With MACE-MPA-0 (machine-learned potential), we obtain for intermetallic Ir₂Co₅ in C2/m (remark: without LO-TO splitting) a highest optical phonon frequency at Γ of 207 cm⁻¹.
With MACE-MPA-0 (machine-learned potential), we obtain for intermetallic Mn₂Co in I4₁/amd (remark: not the ground state; without LO-TO splitting) a highest optical phonon frequency at Γ of 194 cm⁻¹.
With PBEsol, we obtain for TaPt in P4/nmm (remark: without LO-TO splitting) a highest optical phonon frequency at Γ of 181 cm⁻¹.
Calculations on scandium silver fluoride (ScAgF₄) in P2₁/c with PBEsol (remark: without LO-TO splitting) yield a highest optical phonon frequency at Γ of 557 cm⁻¹.